DFT (r2SCAN) run on Ca2AgF6 (space group P-1) finished: square root of the per-axis mean-square displacement (MSD) of Ag at 298 K = 0.088 Å, square root of the per-axis mean-square displacement (MSD) of Ca at 298 K = 0.089 Å, square root of the per-axis mean-square displacement (MSD) of F at 298 K = 0.107 Å
DFT (r2SCAN) run on DyPtSb (space group F-43m) finished: square root of the per-axis mean-square displacement (MSD) of Dy at 298 K = 0.071 Å, square root of the per-axis mean-square displacement (MSD) of Pt at 298 K = 0.081 Å, square root of the per-axis mean-square displacement (MSD) of Sb at 298 K = 0.071 Å
DFT (r2SCAN) run on AgIrS2 (space group P21/m) finished: square root of the per-axis mean-square displacement (MSD) of Ag at 298 K = 0.168 Å, square root of the per-axis mean-square displacement (MSD) of Ir at 298 K = 0.062 Å, square root of the per-axis mean-square displacement (MSD) of S at 298 K = 0.072 Å
r2SCAN+rVV10 run on Y2ZnSe4 spinel finished: square root of the per-axis mean-square displacement (MSD) of Y at 298 K = 0.099 Å, square root of the per-axis mean-square displacement (MSD) of Zn at 298 K = 0.110 Å, square root of the per-axis mean-square displacement (MSD) of Se at 298 K = 0.099 Å
DFT (r2SCAN) run on Ba3CaIrO6 (space group R-3c) finished: square root of the per-axis mean-square displacement (MSD) of Ba at 298 K = 0.081 Å, square root of the per-axis mean-square displacement (MSD) of Ca at 298 K = 0.076 Å, square root of the per-axis mean-square displacement (MSD) of Ir at 298 K = 0.060 Å, square root of the per-axis mean-square displacement (MSD) of O at 298 K = 0.087 Å
r2SCAN+rVV10 run on FrYbCl3 (space group Pm-3m) finished: square root of the per-axis mean-square displacement (MSD) of Fr at 298 K = 0.158 Å, square root of the per-axis mean-square displacement (MSD) of Yb at 298 K = 0.102 Å, square root of the per-axis mean-square displacement (MSD) of Cl at 298 K = 0.167 Å
DFT (r2SCAN) run on MgIr2O6 (space group P42/mnm) finished: square root of the per-axis mean-square displacement (MSD) of Mg at 298 K = 0.065 Å, square root of the per-axis mean-square displacement (MSD) of Ir at 298 K = 0.047 Å, square root of the per-axis mean-square displacement (MSD) of O at 298 K = 0.068 Å
DFT (r2SCAN) run on Zn2GeO4 (space group P4122) finished: square root of the per-axis mean-square displacement (MSD) of Zn at 298 K = 0.074 Å, square root of the per-axis mean-square displacement (MSD) of Ge at 298 K = 0.058 Å, square root of the per-axis mean-square displacement (MSD) of O at 298 K = 0.070 Å
r2SCAN+rVV10 run on InRhF6 (space group C2/m) finished: square root of the per-axis mean-square displacement (MSD) of In at 298 K = 0.105 Å, square root of the per-axis mean-square displacement (MSD) of Rh at 298 K = 0.083 Å, square root of the per-axis mean-square displacement (MSD) of F at 298 K = 0.130 Å
r2SCAN+rVV10 run on Ba2Ca2BiPO (space group I4mm) finished: square root of the per-axis mean-square displacement (MSD) of Ba at 298 K = 0.111 Å, square root of the per-axis mean-square displacement (MSD) of Ca at 298 K = 0.097 Å, square root of the per-axis mean-square displacement (MSD) of Bi at 298 K = 0.092 Å, square root of the per-axis mean-square displacement (MSD) of P at 298 K = 0.101 Å, square root of the per-axis mean-square displacement (MSD) of O at 298 K = 0.098 Å
DFT (r2SCAN) run on florenskyite (TiFeP) finished: square root of the per-axis mean-square displacement (MSD) of Ti at 298 K = 0.062 Å, square root of the per-axis mean-square displacement (MSD) of Fe at 298 K = 0.067 Å, square root of the per-axis mean-square displacement (MSD) of P at 298 K = 0.062 Å
r2SCAN+U+rVV10 run on Al2TiBr8 (space group C2/c) finished: square root of the per-axis mean-square displacement (MSD) of Al at 298 K = 0.151 Å, square root of the per-axis mean-square displacement (MSD) of Ti at 298 K = 0.149 Å, square root of the per-axis mean-square displacement (MSD) of Br at 298 K = 0.172 Å
DFT (r2SCAN) run on LiBaBS3 (space group P21/c) finished: square root of the per-axis mean-square displacement (MSD) of Li at 298 K = 0.167 Å, square root of the per-axis mean-square displacement (MSD) of Ba at 298 K = 0.118 Å, square root of the per-axis mean-square displacement (MSD) of B at 298 K = 0.107 Å, square root of the per-axis mean-square displacement (MSD) of S at 298 K = 0.123 Å
DFT (r2SCAN) run on NiAs-type MnSe (space group P63/mmc) finished: square root of the per-axis mean-square displacement (MSD) of Mn at 298 K = 0.112 Å, square root of the per-axis mean-square displacement (MSD) of Se at 298 K = 0.089 Å
DFT (r2SCAN) run on half-Heusler TiNiSn (space group F-43m) finished: square root of the per-axis mean-square displacement (MSD) of Ti at 298 K = 0.068 Å, square root of the per-axis mean-square displacement (MSD) of Ni at 298 K = 0.067 Å, square root of the per-axis mean-square displacement (MSD) of Sn at 298 K = 0.066 Å
DFT (r2SCAN) run on ZrTaC2 (space group R-3m) finished: square root of the per-axis mean-square displacement (MSD) of Zr at 298 K = 0.051 Å, square root of the per-axis mean-square displacement (MSD) of Ta at 298 K = 0.053 Å, square root of the per-axis mean-square displacement (MSD) of C at 298 K = 0.059 Å
DFT (r2SCAN) run on Ag2Zn(CO3)2 (space group R-3) finished: square root of the per-axis mean-square displacement (MSD) of Ag at 298 K = 0.131 Å, square root of the per-axis mean-square displacement (MSD) of Zn at 298 K = 0.106 Å, square root of the per-axis mean-square displacement (MSD) of C at 298 K = 0.106 Å, square root of the per-axis mean-square displacement (MSD) of O at 298 K = 0.127 Å
DFT (r2SCAN) run on Lu5Ru2O12 (space group C2/m) finished: square root of the per-axis mean-square displacement (MSD) of Lu at 298 K = 0.062 Å, square root of the per-axis mean-square displacement (MSD) of Ru at 298 K = 0.053 Å, square root of the per-axis mean-square displacement (MSD) of O at 298 K = 0.074 Å
DFT (r2SCAN) run on L12 Cu3Al finished: square root of the per-axis mean-square displacement (MSD) of Cu at 298 K = 0.083 Å, square root of the per-axis mean-square displacement (MSD) of Al at 298 K = 0.080 Å
r2SCAN+U+rVV10 run on vacancy-ordered double perovskite Cs2WCl6 finished: square root of the per-axis mean-square displacement (MSD) of Cs at 298 K = 0.159 Å, square root of the per-axis mean-square displacement (MSD) of W at 298 K = 0.132 Å, square root of the per-axis mean-square displacement (MSD) of Cl at 298 K = 0.158 Å
r2SCAN+U run on ZnVO3 (space group P-1) finished: square root of the per-axis mean-square displacement (MSD) of Zn at 298 K = 0.088 Å, square root of the per-axis mean-square displacement (MSD) of V at 298 K = 0.067 Å, square root of the per-axis mean-square displacement (MSD) of O at 298 K = 0.080 Å
r2SCAN+rVV10 run on CrPS4 (space group P-1) finished: square root of the per-axis mean-square displacement (MSD) of Cr at 298 K = 0.114 Å, square root of the per-axis mean-square displacement (MSD) of P at 298 K = 0.115 Å, square root of the per-axis mean-square displacement (MSD) of S at 298 K = 0.129 Å
r2SCAN+U run on FeGaF6 (space group R-3) finished: square root of the per-axis mean-square displacement (MSD) of Fe at 298 K = 0.073 Å, square root of the per-axis mean-square displacement (MSD) of Ga at 298 K = 0.072 Å, square root of the per-axis mean-square displacement (MSD) of F at 298 K = 0.102 Å
r2SCAN+U run on La2AlVO6 (space group P21/c) finished: square root of the per-axis mean-square displacement (MSD) of La at 298 K = 0.069 Å, square root of the per-axis mean-square displacement (MSD) of Al at 298 K = 0.058 Å, square root of the per-axis mean-square displacement (MSD) of V at 298 K = 0.054 Å, square root of the per-axis mean-square displacement (MSD) of O at 298 K = 0.081 Å
r2SCAN+rVV10 run on K3AuSe2 (space group R-3c) finished: square root of the per-axis mean-square displacement (MSD) of K at 298 K = 0.166 Å, square root of the per-axis mean-square displacement (MSD) of Au at 298 K = 0.145 Å, square root of the per-axis mean-square displacement (MSD) of Se at 298 K = 0.152 Å
DFT (r2SCAN) run on chantalite (CaAl2SiO4(OH)4) finished: square root of the per-axis mean-square displacement (MSD) of Ca at 298 K = 0.075 Å, square root of the per-axis mean-square displacement (MSD) of Al at 298 K = 0.067 Å, square root of the per-axis mean-square displacement (MSD) of H at 298 K = 0.156 Å, square root of the per-axis mean-square displacement (MSD) of Si at 298 K = 0.061 Å, square root of the per-axis mean-square displacement (MSD) of O at 298 K = 0.080 Å
DFT (r2SCAN) run on Sc2Zr5O13 (space group R3) finished: square root of the per-axis mean-square displacement (MSD) of Sc at 298 K = 0.078 Å, square root of the per-axis mean-square displacement (MSD) of Zr at 298 K = 0.060 Å, square root of the per-axis mean-square displacement (MSD) of O at 298 K = 0.077 Å
r2SCAN+U run on denningite-type CuMnTe4O10 finished: square root of the per-axis mean-square displacement (MSD) of Cu at 298 K = 0.100 Å, square root of the per-axis mean-square displacement (MSD) of Mn at 298 K = 0.096 Å, square root of the per-axis mean-square displacement (MSD) of Te at 298 K = 0.089 Å, square root of the per-axis mean-square displacement (MSD) of O at 298 K = 0.111 Å
r2SCAN+rVV10 run on YInSe2 (space group R-3m) finished: square root of the per-axis mean-square displacement (MSD) of Y at 298 K = 0.096 Å, square root of the per-axis mean-square displacement (MSD) of In at 298 K = 0.179 Å, square root of the per-axis mean-square displacement (MSD) of Se at 298 K = 0.102 Å
DFT (r2SCAN) run on LaPt (space group Cmcm) finished: square root of the per-axis mean-square displacement (MSD) of La at 298 K = 0.100 Å, square root of the per-axis mean-square displacement (MSD) of Pt at 298 K = 0.106 Å
DFT (r2SCAN) run on BiCu3S4 (space group I-42m) finished: square root of the per-axis mean-square displacement (MSD) of Bi at 298 K = 0.116 Å, square root of the per-axis mean-square displacement (MSD) of Cu at 298 K = 0.125 Å, square root of the per-axis mean-square displacement (MSD) of S at 298 K = 0.117 Å
DFT (r2SCAN) run on ScZr2 (space group Cmcm) finished: square root of the per-axis mean-square displacement (MSD) of Sc at 298 K = 0.089 Å, square root of the per-axis mean-square displacement (MSD) of Zr at 298 K = 0.081 Å